DFT results

crystal & space group & functional & result \\
\hline
monoclinic Mg$_{2}$Ag$_{8}$Au & C2/m & r²SCAN & unscreened plasma energy of free electrons 7.44 eV; least unscreened plasma energy over polarisations 7.32 eV; lowest plasmon 7.26 eV; plasmonic quality −ε1/ε2 at 633 nm 5.1; sunlight absorbed by an opaque piece 13 %; daylight through a 10 nm film 52 % \\
orthorhombic LaNi$_{5}$Ga$_{2}$ & Immm & r²SCAN & unscreened plasma energy of free electrons 3.86 eV; least unscreened plasma energy over polarisations 3.11 eV; lowest plasmon 14.22 eV; plasmonic quality −ε1/ε2 at 633 nm 0.47; sunlight absorbed by an opaque piece 37 %; daylight through a 10 nm film 25 % \\
trigonal Ca$_{3}$Ni$_{2}$Cu$_{2}$P$_{4}$ & P-3m1 & r²SCAN & unscreened plasma energy of free electrons 3.44 eV; least unscreened plasma energy over polarisations 0.38 eV; lowest plasmon 16.24 eV; sunlight absorbed by an opaque piece 56 %; daylight through a 10 nm film 44 %; width of hyperbolic range 0.51 eV \\
rhombohedral Ni$_{3}$Cu & R-3m & r²SCAN & unscreened plasma energy of free electrons 6.81 eV; least unscreened plasma energy over polarisations 6.40 eV; lowest plasmon 4.98 eV; width of clear window above plasmon 0.00 eV; plasmonic quality −ε1/ε2 at 633 nm 0.60; sunlight absorbed by an opaque piece 27 % \\
cubic Sc$_{2}$RuZn & Fm-3m & r²SCAN & unscreened plasma energy of free electrons 4.68 eV; lowest plasmon 13.65 eV; sunlight absorbed by an opaque piece 44 %; daylight through a 10 nm film 26 %; mean interband ε2 from 800 to 2500 nm 29 \\
monoclinic Mg$_{2}$AgAuGa & P2$_{1}$/m & r²SCAN & unscreened plasma energy of free electrons 5.68 eV; least unscreened plasma energy over polarisations 4.52 eV; lowest plasmon 10.86 eV; plasmonic quality −ε1/ε2 at 633 nm 0.82; sunlight absorbed by an opaque piece 27 %; daylight through a 10 nm film 24 % \\
CeCoIn5 & P4/mmm & r²SCAN & unscreened plasma energy of free electrons 2.97 eV; least unscreened plasma energy over polarisations 2.70 eV; lowest plasmon 12.42 eV; plasmonic quality −ε1/ε2 at 633 nm 0.06; sunlight absorbed by an opaque piece 39 %; daylight through a 10 nm film 18 % \\
Fe3Co3Ni2 & Immm & r²SCAN & unscreened plasma energy of free electrons 6.43 eV; least unscreened plasma energy over polarisations 6.31 eV; lowest plasmon 15.25 eV; plasmonic quality −ε1/ε2 at 633 nm 0.12; sunlight absorbed by an opaque piece 36 %; daylight through a 10 nm film 22 % \\
LiAg5Br8 & I-4 & r²SCAN+rVV10 & unscreened plasma energy of free electrons 1.96 eV; least unscreened plasma energy over polarisations 1.23 eV; lowest plasmon 1.60 eV; width of clear window above plasmon 0.00 eV; sunlight absorbed by an opaque piece 76 %; daylight through a 10 nm film 92 % \\
GaTaSe2 & P-6m2 & r²SCAN & unscreened plasma energy of free electrons 3.41 eV; least unscreened plasma energy over polarisations 3.03 eV; lowest plasmon 19.81 eV; sunlight absorbed by an opaque piece 57 %; daylight through a 10 nm film 42 %; width of hyperbolic range 0.00 eV \\
CaAg3Te3 & R-3 & r²SCAN+rVV10 & unscreened plasma energy of free electrons 2.53 eV; least unscreened plasma energy over polarisations 2.46 eV; lowest plasmon 13.19 eV; sunlight absorbed by an opaque piece 71 %; daylight through a 10 nm film 91 %; width of hyperbolic range 0.00 eV \\
L12 ytterbium trialuminide & - & r²SCAN & unscreened plasma energy of free electrons 4.33 eV; lowest plasmon 15.19 eV; sunlight absorbed by an opaque piece 37 %; daylight through a 10 nm film 13 %; mean interband ε2 from 800 to 2500 nm 44 \\
orthorhombic Ti$_{5}$Ta$_{5}$P$_{6}$ & Amm2 & r²SCAN & unscreened plasma energy of free electrons 1.99 eV; least unscreened plasma energy over polarisations 1.87 eV; lowest plasmon 21.47 eV; sunlight absorbed by an opaque piece 41 %; daylight through a 10 nm film 19 %; width of hyperbolic range 0.00 eV \\
TiNiB & Cmcm & r²SCAN & unscreened plasma energy of free electrons 4.32 eV; least unscreened plasma energy over polarisations 1.59 eV; lowest plasmon 18.59 eV; sunlight absorbed by an opaque piece 44 %; daylight through a 10 nm film 19 %; width of hyperbolic range 0.40 eV \\
L21 Au$_{2}$MnAl & - & r²SCAN & unscreened plasma energy of free electrons 7.72 eV; plasmonic quality −ε1/ε2 at 633 nm 0.72; sunlight absorbed by an opaque piece 29 %; daylight through a 10 nm film 37 %; mean interband ε2 from 800 to 2500 nm 19 \\
trigonal Mg$_{7}$In$_{4}$Sn & P-3m1 & r²SCAN & unscreened plasma energy of free electrons 7.16 eV; least unscreened plasma energy over polarisations 5.48 eV; lowest plasmon 11.52 eV; plasmonic quality −ε1/ε2 at 633 nm 1.6; sunlight absorbed by an opaque piece 16 %; daylight through a 10 nm film 17 % \\
hexagonal Pu$_{3}$GeC & P6$_{3}$/mmc & r²SCAN & unscreened plasma energy of free electrons 1.24 eV; least unscreened plasma energy over polarisations 0.55 eV; lowest plasmon 14.30 eV; sunlight absorbed by an opaque piece 50 %; daylight through a 10 nm film 25 %; width of hyperbolic range 0.00 eV \\
Nb3Zn2N & P4132 & r²SCAN & unscreened plasma energy of free electrons 1.70 eV; lowest plasmon 17.40 eV; sunlight absorbed by an opaque piece 43 %; daylight through a 10 nm film 19 %; mean interband ε2 from 800 to 2500 nm 39 \\
BaSrPt4Sn2 & P-6m2 & r²SCAN & unscreened plasma energy of free electrons 5.71 eV; least unscreened plasma energy over polarisations 1.65 eV; lowest plasmon 11.33 eV; plasmonic quality −ε1/ε2 at 633 nm 0.59; sunlight absorbed by an opaque piece 39 %; daylight through a 10 nm film 49 % \\
tetragonal GaSb$_{2}$O$_{6}$ & P4$_{2}$/mnm & r²SCAN & unscreened plasma energy of free electrons 2.96 eV; lowest plasmon 1.49 eV; width of clear window above plasmon 2.98 eV; sunlight absorbed by an opaque piece 71 %; daylight through a 10 nm film 95 %; width of hyperbolic range 0.00 eV \\
Ti5Si2Te2 & Cmce & r²SCAN & unscreened plasma energy of free electrons 1.23 eV; least unscreened plasma energy over polarisations 1.08 eV; lowest plasmon 18.69 eV; plasmonic quality −ε1/ε2 at 633 nm 0.02; sunlight absorbed by an opaque piece 46 %; daylight through a 10 nm film 33 % \\
cubic BaCaMgAl & F-43m & r²SCAN & unscreened plasma energy of free electrons 3.70 eV; lowest plasmon 9.94 eV; plasmonic quality −ε1/ε2 at 633 nm 0.18; sunlight absorbed by an opaque piece 41 %; daylight through a 10 nm film 26 %; mean interband ε2 from 800 to 2500 nm 25 \\
monoclinic La$_{6}$AsP$_{3}$Se$_{2}$ & C2/m & r²SCAN+rVV10 & unscreened plasma energy of free electrons 3.63 eV; least unscreened plasma energy over polarisations 3.54 eV; lowest plasmon 1.22 eV; width of clear window above plasmon 0.42 eV; sunlight absorbed by an opaque piece 65 %; daylight through a 10 nm film 57 % \\
tetragonal TaRu$_{2}$Pd & P4/mmm & r²SCAN & unscreened plasma energy of free electrons 6.10 eV; least unscreened plasma energy over polarisations 5.62 eV; lowest plasmon 10.02 eV; sunlight absorbed by an opaque piece 36 %; daylight through a 10 nm film 9 %; width of hyperbolic range 0.00 eV \\